Calculated properties

Compound, Symmetry, System, Theory, Remark, E_f [eV]
tetragonal SnInAg6, P4/mmm, "neutral native Sn interstitial (Sn_i), 32-atom supercell, referenced to the pure elements", DFT (PBE), doubtful, 2.4
WSSe, -, "neutral Se monovacancy (V_Se) in a sheet, 36-atom supercell, referenced to the pure elements", SevenNet-l3i5 (machine-learned potential), -, 2.0
rhombohedral Zn5Mg2O7, R3m, "neutral Zn-on-Mg antisite (Zn_Mg) (site 1 of 2), 42-atom supercell, referenced to the pure elements", DFT (PBEsol), doubtful: it includes the strain energy of another functional's geometry, 2.2
half-Heusler MnNiSb, F-43m, "neutral Mn-on-Ni antisite (Mn_Ni), 24-atom supercell, referenced to the pure elements", DFT (PBE), doubtful, 0.7
trigonal Ge7Si5, P3m1, "neutral Si monovacancy (V_Si) (site 4 of 5), 48-atom cell, Si-rich growth conditions", PET-MAD-S 1.6 (machine-learned potential), -, 2.7
trigonal Mn2Na14O9, P-3, "neutral O monovacancy (V_O) (site 2 of 3), 25-atom supercell, referenced to the pure elements", DFT (r2SCAN), doubtful, 5.3
cubic Si7C, P-43m, "neutral Si monovacancy (V_Si) (next to 1 C), 32-atom cell, Si-rich growth conditions", DFT (PBE), -, 2.2
orthorhombic Al8TaTi3, Imm2, "neutral Al monovacancy (V_Al) (site 4 of 8), 24-atom supercell, referenced to the pure elements", DFT (PBEsol), -, 2.4
hexagonal ordered W0.25Mo0.75Te2, P-6m2, "neutral Te monovacancy (V_Te) (site 4 of 4), 36-atom supercell, referenced to the pure elements", DFT (r2SCAN), doubtful: it includes the strain energy of another functional's geometry, 1.8
tetragonal Pb3Sn2Se4Te, I4mm, "neutral Te-on-Pb antisite (Te_Pb) (next to 2 Se and 4 Te), 30-atom supercell, referenced to the pure elements", DFT (LDA), -, 1.5
orthorhombic W3GeSi5, Fmm2, "neutral Si monovacancy (V_Si) (next to 1 Ge, 4 Si and 5 W), 27-atom supercell, referenced to the pure elements", PET-MAD-S 1.6 (machine-learned potential), -, 1.7
trigonal ordered W0.25Mo0.75S0.75Se1.25, P3m1, "neutral Se-on-Mo antisite (Se_Mo) (site 1 of 3), 36-atom supercell, referenced to the pure elements", PBE+D3(BJ), -, 5.4